First-principles data

Within r2SCAN+U, MnVO(PO₄) (P-1, triclinic) (T = 600 K) is found to have a lattice contribution to the thermal conductivity parallel to a of 4.1 W/mK, a κ_L along b of 3.4 W/mK and a c-axis phonon thermal conductivity k_ph of 3.0 W/mK.
GdBi₂O₄Br (P4/mmm, tetragonal) (T = 600 K) was studied in r²SCAN, where its lattice contribution to the thermal conductivity parallel to a equals 4.3 W/mK, its κ_L along b equals 4.3 W/mK and its c-axis phonon thermal conductivity k_ph equals 0.75 W/mK.
Dy₂CuB₈O₁₆ (P2₁/c, monoclinic) (T = 300 K) was studied in r²SCAN, where its κ_ph equals 4.1 W/mK, its isotopically pure lattice thermal conductivity equals 4.2 W/mK, its κ_L at 100 nm grain size equals 3.3 W/mK, its lattice thermal diffusivity (D_lat) equals 1.7 mm²/s, its volumetric heat capacity at constant volume equals 2.40 MJ/(m³ K) and its C_v-weighted anharmonic phonon linewidth as % of frequency equals 1.8.
Within r²SCAN, Gd3ScO6 (R-3) (at 600 K) is found to have a κ_ph of 4.8 W/mK, an isotopically pure lattice thermal conductivity of 4.8 W/mK, a κ_L at 100 nm grain size of 3.1 W/mK, a lattice thermal diffusivity (D_lat) of 1.8 mm²/s, a volumetric heat capacity at constant volume of 2.67 MJ/(m³ K) and a C_v-weighted anharmonic phonon linewidth as % of frequency of 3.8.
BaCdPF (P4/nmm, tetragonal) (T = 300 K) was studied in r²SCAN, where its lattice contribution to the thermal conductivity parallel to a equals 5.1 W/mK, its κ_L along b equals 5.1 W/mK and its c-axis phonon thermal conductivity k_ph equals 2.8 W/mK.
Within r²SCAN, Dy₃NiAlS₇ (P6₃, hexagonal) (T = 600 K) is found to have a lattice contribution to the thermal conductivity parallel to a of 0.84 W/mK, a κ_L along b of 0.84 W/mK and a c-axis phonon thermal conductivity k_ph of 1.3 W/mK.
Within r²SCAN, monoclinic Cu₂SiS₃ (T = 300 K) is found to have a κ_ph of 4.6 W/mK, an isotopically pure lattice thermal conductivity of 4.6 W/mK, a κ_L at 100 nm grain size of 2.0 W/mK, a lattice thermal diffusivity (D_lat) of 2.2 mm²/s, a volumetric heat capacity at constant volume of 2.07 MJ/(m³ K) and a C_v-weighted anharmonic phonon linewidth as % of frequency of 3.8. Experimentally, it has a thermal conductivity of 1.2 W/(m K) (low-temperature allotrope, polycrystal, 298 K).
SrCaZnP₂ (Cmc2₁, orthorhombic) (T = 600 K) was studied in r²SCAN, where its κ_ph equals 1.6 W/mK, its isotopically pure lattice thermal conductivity equals 1.6 W/mK, its κ_L at 100 nm grain size equals 1.3 W/mK, its lattice thermal diffusivity (D_lat) equals 0.93 mm²/s, its volumetric heat capacity at constant volume equals 1.74 MJ/(m³ K) and its C_v-weighted anharmonic phonon linewidth as % of frequency equals 4.6.